gas-phase formation of Ni(CH<sub>2</sub>CHCH<sub>2</sub>)(CH<sub>3</sub>CH<sub>2</sub>O) and CH<sub>3</sub>CHCH<sub>2</sub> from Ni(CH<sub>2</sub>CHCH<sub>2</sub>)<sub>2</sub> and CH<sub>3</sub>CH<sub>2</sub>OH by protonolysis / ωB97X-D3(BJ) / new Ni–O bond length in the first product: 1.74 Å / Ni–O Mayer bond order in the first product (new bond): 0.89 / Hirshfeld charge of Ni in the first product: 0.19 e / new H–C bond length in the second product: 1.10 Å / Mayer bond order (MBO) of the newly formed H–C bond in the second product: 0.96
vapor-phase protolysis Ni(acac)2 + HCOOH -> Ni(HCOO)(acac) + Hacac, Hacac: acetylacetone (enol), acac: acetylacetonate / ωB97X-D3(BJ) (remark: a ground state's spin is unsure) / new Ni–O bond length in the first product: 2.04 Å / Ni–O Mayer bond order in the first product (new bond): 0.96 / Hirshfeld charge of Ni in the first product: 0.47 e